1. baddeleyite-type HfO2, silver at an interstitial site (Ag_i), charge +2, spin 1/2, about Ci symmetry, nucleus: O with 3 Hf at 2.02 to 2.13 Å, 4.68 Å from the atom with the most spin, mean of 2 alike: PBEsol on HSE06 geometries isotropic ¹⁷O HFCC -1.39 MHz, uniaxial hyperfine constant b of the oxygen-17 nucleus (A∥ = a + 2b) -1.50 MHz, ¹⁷O quadrupole coupling constant -0.60 MHz, atomic spin population (Voronoi partitioning) 0.009 electrons